2H-molybdenum disulphide, nearest-neighbor Hᵢ–Ti_Mo pair, 2H polytype, at the measured lattice, charge -1, Cs symmetry, local vibrational mode: the highest of 3, mainly a stretch of S-H
functional: DFT (r2SCAN)
remark: the structure may be metastable in r2SCAN
harmonic frequency shift on replacing the defect's hydrogen with deuterium: -714.2 1/cm
ν(H)/ν(D) (harmonic, H → D at the defect): 1.393
isotopic shift of the harmonic frequency on replacing ³²S with ³⁴S at one site 1.35 Å from the H atom of the defect: -2.2 1/cm

all-amorphous Al₂O₃-on-SiO₂ stack, O atom (bonded to 3 Al at 1.83 to 1.87 Å; 2.4 Å from the defect's centre; 4.7 Å into the amorphous Al2O3 from the interface) at an O vacancy (charge +2; 3.7 Å into the amorphous Al2O3 from the interface) in a stack
functional: r2SCAN ΔSCF on HSE06 geometries
remark: atoms' shifts narrowly missed their lab check; one small model of the interface; includes a wider rearrangement of the stack
XPS binding-energy shift of O 1s from the same atom's defect-free value: 1.04 eV

amorphous InZnO_x (In/Zn = 2/1), In atom (bonded to 6 O; 3.93 Å from the defect) at interstitial H (charge -1; as H on metal; nearest metals In at 1.8 Å, In at 2.1 Å, In at 2.4 Å, Zn at 3.0 Å and Zn at 3.1 Å)
functional: DFT (r2SCAN)
remark: such values missed their lab check, which had only other elements; a learned potential made the glass; usually not the lowest form at this charge
¹¹⁵In quadrupolar coupling constant C_Q: 106 MHz
quadrupole asymmetry parameter η: 0.70

amorphous In-Ga oxide (In:Ga = 1:2), O atom (bonded to 2 In and 1 Ga; 3.54 Å from the defect) at interstitial H (charge -1; as H on metal; nearest metals In at 1.9 Å, In at 2.0 Å, Ga at 3.2 Å, Ga at 3.2 Å and In at 3.5 Å)
functional: DFT (r2SCAN)
remark: not checked against measurements; a learned potential made the glass; usually not the lowest form at this charge; includes a lasting rearrangement of the glass; without the cell's charged background, about 0.2 eV higher per unit of positive charge; with the core hole its sign may differ
initial-state O 1s core-level shift (CLS) from the mean O binding energy in the defect-free film: -0.20 eV
initial-state chemical shift of the O 1s XPS binding energy from the same atom's defect-free value: 0.04 eV

low-density amorphous SiO₂, reaction Si-O + H2 → Si-H + H-O of one molecule with one Si-O bond, representative scissile bond of 1.62 Å, attacked Si center 4-fold coordinated by O, departing O 2-fold by Si with a bond angle of 129°
functional: transition-state theory on r2SCAN+rVV10
remark: not checked against measurements; the glass is a bond-switching model; may be several orders of magnitude too high; no tunnelling or back reaction
decadic logarithm of the rate coefficient in s⁻¹ for a molecule in the site neighbouring the bond at 25 °C: -34.7
reaction rate per bond at 25 °C in equilibrium with a gas reservoir at 1 bar (log10 of the value in s⁻¹): -37.5

normal Si–Si bond in the vicinity of the Si(001)-SiO₂ interface (model no. 3), 1.6 Å into the Si from interface 1, total charge 0, reaction: Si-Si + NH3 → Si-NH2 + H-Si
functional: r2SCAN+rVV10
remark: one path at one site in one model; more than one step, with one saddle converged; not checked against measurements
activation energy of the forward reaction: 2.75 eV
reverse barrier: 1.68 eV

wurtzite AlN [P63mc], Ti on Al's site next to interstitial H, charge +1, spin 1/2, about Cs symmetry, nucleus: Ti with 4 N at 1.94 to 2.14 Å, part of the defect and with the most spin
functional: r2SCAN on HSE06 geometries
remark: transition-metal guests' couplings missed their lab check; this charge is never the stable one; the orbital term is left out, and may be large; in a test radical the isotropic part was over 25% off the all-electron value
dipolar hyperfine constant T for ⁴⁷Ti (A∥ = a_iso + 2T): 14.4 MHz

GeO₂ (amorphous), reaction Ge-O + CH3OH → Ge-OCH3 + H-O of one molecule with one Ge-O bond, representative scissile bond of 1.74 Å, attacked Ge center 4-fold coordinated by O, departing O 2-fold by Ge with a bond angle of 126°
functional: r2SCAN+rVV10
remark: this method missed its lab check on reaction energies; a learned potential made the glass
reaction free energy (25 °C, 1 bar of each gas): 0.97 eV
reaction free energy (400 °C, 1 bar of each gas): 1.70 eV
reaction free energy (900 °C, 1 bar of each gas): 2.61 eV